Calculated properties

interstitial H in non-crystalline In-Ge oxide of metal ratio In:Ge = 5:1; HSE06 (relaxed in HSE06) (remark: a learned potential made the glass; the activation energy is too high, to judge by measurements on In-Ga-Zn oxides); standard deviation across samples of the long-range diffusion barrier starting from the lowest-energy site, charge +1: 0.16 eV
interstitial hydrogen in amorphous indium silicon zinc oxide (In:Si:Zn = 3:1:2); DD-PBE0 (remark: a learned potential made the glass; the activation energy is too high, to judge by measurements on In-Ga-Zn oxides); standard deviation across samples of the long-range diffusion barrier starting from the lowest-energy site, charge +1: 0.13 eV